Formula  System  Method  Remark  Equilibrium charge state over the entire bandgap of amorphous HfO2 [e]
an O vacancy with added F near the interface of amorphous HfO2 on amorphous Al2O3  1.9 Å into the amorphous Al2O3 from interface 1  HSE06  one site in one model; shallow levels aren't counted  1